{"compound": "Al4 Au1 Cu1 Y6", "space_group": "I4/mmm", "system": "in the unit cell of Sc6CuAuAl4", "method": "r2SCAN", "density of states within about 0.4 eV of the Fermi level [states/eV per atom]": 0.518, "shear modulus (Hill average) [GPa]": 51.36, "Young's modulus (Hill average) [GPa]": 137.4, "elastic constant C11 [GPa]": 244.2, "elastic constant C12 [GPa]": 53.66, "elastic constant C13 [GPa]": 129.1}
{"compound": "Pt4SiGe3", "space_group": "Pm", "method": "MACE-MPA-0 (machine-learned potential)", "energy of formation [eV/atom]": -0.5}
{"compound": "Li1 Rh7", "space_group": "Fm-3m", "method": "HSE12s", "theoretical band gap [eV]": 0.0}
{"compound": "Al4 Cr1", "space_group": "I4/m", "system": "NSP calculation", "method": "LDA", "remark": "doubtful: it includes the strain energy of another functional's geometry", "energy relative to the ferromagnetic start [meV per Cr atom]": -1.61}
{"compound": "Nb2O5", "space_group": "P-1", "system": "at 8 GPa", "method": "G0W0+BSE", "refractive index at 589 nm with excitons": 2.578, "observed": "Nb2O5 (B, C2/c) at ambient pressure: refractive index 2.64 (at 632.8 nm)"}
{"compound": "C6H14N4O6", "space_group": "P2_1/c", "method": "SG4", "theoretical smallest direct gap [eV]": 3.139}
{"compound": "Ge1 Mn1 Pt1", "space_group": "P6_3/mmc", "method": "SevenNet-l3i5 (machine-learned potential)", "lowest optical phonon at the zone centre (negative if imaginary) [cm⁻¹]": -63.92}
{"compound": "Sr4CrFeO6", "space_group": "C2/m", "system": "-0.8% uniaxial strain along [001]", "method": "PBEsol", "remark": "doubtful", "energy relative to the unstrained cell [meV/atom]": 0.707, "uniaxial stress, positive in tension [GPa]": -1.688}
{"compound": "Cd3 Mg1 O4", "space_group": "Cmmm", "system": "Imma-ordered", "method": "N12", "energy of formation [eV/atom]": -1.3}
{"compound": "Co1 Ni1 Pt1 Si6", "space_group": "Imm2", "method": "MACE-MPA-0 (machine-learned potential)", "shear modulus (Hill average) [GPa]": 37.50, "Young's modulus (Hill average) [GPa]": 104.1, "Poisson's ratio (Hill average)": 0.388, "longitudinal speed of sound in a polycrystal [km/s]": 5.715, "transverse speed of sound in a polycrystal [km/s]": 2.448, "elastic Debye temperature [K]": 340.2}
{"compound": "Cl6 Ni2 Pb1", "space_group": "P-31m", "method": "revTPSS", "net moment [μB/atom]": 0.4}
{"compound": "Co2 W1 Y2", "space_group": "Immm", "method": "PET-OMat-S (machine-learned potential)", "shear modulus (Hill average) [GPa]": 36.55, "Young's modulus (Hill average) [GPa]": 98.65, "Poisson's ratio (Hill average)": 0.350, "longitudinal speed of sound in a polycrystal [km/s]": 4.324, "transverse speed of sound in a polycrystal [km/s]": 2.079, "elastic Debye temperature [K]": 261.6}
{"compound": "Li9BiSb2", "space_group": "Immm", "system": "+0.75% biaxial strain in the (001) plane", "method": "GLLB-SC", "hole mass (harmonic mean over directions) [m_e]": 0.283}
{"compound": "CaLa2O4", "space_group": "Cmcm", "method": "HSE06", "theoretical band gap [eV]": 4.2}
{"compound": "CaAg2Si2", "space_group": "I4/mmm", "system": "+2.4% biaxial strain in the (100) plane", "method": "rVV10", "density of states within about 0.2 eV of the Fermi level [states/eV per atom]": 0.299}
{"compound": "Be4 Cs1 Sb3", "space_group": "P4/mmm", "system": "in the unit cell of CsBe4As3", "method": "r2SCAN", "elastic constant C33 [GPa]": 120.6, "elastic constant C44 [GPa]": 44.95, "Poisson's ratio (Hill average)": 0.329, "longitudinal speed of sound in a polycrystal [km/s]": 4.826, "transverse speed of sound in a polycrystal [km/s]": 2.438, "elastic Debye temperature [K]": 305.5}